DFT results

Compound, Symmetry, System, Functional, Remark, Result, experiment
InGaTe2, -, "free-standing 2D crystal, two layers, parallel, Te over Te", PET-MAD-S 1.6+D3(BJ) (machine-learned potential), -, adhesion energy between the two layers 0.151 J/m2, -
tetragonal CoPtSi2, P4mm, -, LDA, doubtful, density of states within about 0.4 eV of the Fermi energy 0.479 states/eV per atom, -
tetragonal Cd4MgZnN4, P4/mmm, 1 + 1 superlattice, PBEsol, -, density of states within about 0.4 eV of the Fermi energy 0.179 states/eV per atom, -
In2AlGaP4, Pc, 2 + 2 superlattice, HSE06@PBE, -, calculated Eg 1.75 eV, "Al0.25Ga0.25In0.5P (alloy, F-43m): band gap 2.25 eV (disordered alloy, at direct-indirect crossover composition)"
tetragonal W3Mo, P4_2/mmc, -, optB86b-vdW, -, density of states within about 0.4 eV of the Fermi energy 0.507 states/eV per atom, -
orthorhombic MgCdSeS, I2_12_12_1, 1 + 1 superlattice, PET-OMAD-S (machine-learned potential), -, formation energy per atom -0.95 eV per atom, -
monoclinic ZrTiSi2, P2_1/m, -, LAK, doubtful: it includes the strain energy of another functional's geometry, formation energy per atom -0.77 eV per atom, -
FeCo2BSn, P4/mmm, -, r2SCAN, -, density of states within about 0.4 eV of the Fermi energy 0.626 states/eV per atom; near-EF spin polarization -47.25 %; highest spin magnetic moment among all atomic sites 2.253 μ_B, -
trigonal CoNiPd, P3m1, -, EAM (force field), -, V/N 12.6 Å3/atom, -
HfS2, -, sheet, PBE+D3(BJ), -, EA 5.12 eV, -
orthorhombic HfTiZr2N4, Pmm2, 2 + 2 superlattice, PBE, -, calculated Eg 0.00 eV, -
ZnCdHg2S2Te2, P3m1, 2 + 2 superlattice, LDA, -, ρ 6.858 g/cm³; mean NN distance 2.501 Å; lattice constant a 4.243 Å; lattice constant c 27.90 Å; mean bond length at the Cd site for 4-fold coordination 2.662 Å; mean bond length at the Zn site for 4-fold coordination 2.526 Å, -